- Nb4Mo3Cr [P4/mmm], Zr substituting for Nb (8-fold site), 1 in 16: PBEsol+DMFT maximum dynamically screened moment of a d shell in the paramagnetic state 0.395 μ_B, largest equal-time local magnetic moment of any d shell 2.044 μ_B
- Li$_{2}$TeCl$_{6}$ [P$\bar{3}$1m, No. 162]: vdW-DF3-opt1 (remark: doubtful: it includes the strain energy of another functional's geometry) E$_{f}$ -1.34 eV atom⁻¹